DFT results

[DFT-PBE] Ca1 S2 Se2 Sn3 (space group No. 123): theoretical band gap = 0.0 eV
[DFT-PBEsol] Cs3Bi2Br9 (cesium bismuth bromide) (space group No. 164): direction-averaged optical dielectric constant = 4.203, polarization-averaged long-wavelength refractive index = 2.050, signed birefringence (nε − nω) = -0.002